Computed values

crystal, space group, case, theory, mean αL (300–2400 K) from uMLIP molecular dynamics [ppm/°C]
Be₄AlO₄N, "R3̄m, no. 166", temperature: 2400, "PET-MAD, by classical dynamics", 13.5